DFT results

At the HISS level, the (10-10) surface of hafnium palladium silicide (HfPdSi) (space group P-62m, No. 189) (18.9 Å thick) shows a computed band gap of 0.00 eV. According to SCAN+rVV10, In3GaAl2AsP5 (space group Cm, No. 8) has a mean electron mass of 0.14 electron masses. At the hybrid DFT (HSE06) level, the neutral point defect Co_i in Co-Al compound CoAl5 (space group I4/mcm, No. 140) (Al-rich case, periodic cell with 24 atoms) (remark: doubtful: it includes the strain energy of another functional's geometry) shows a defect formation energy of 1.03 eV. At the hybrid DFT (HSE06) level, the zircon-type EuCrO4 (100) surface (7.3 Å thick) shows a largest spin moment on one atom of 6.056 μB.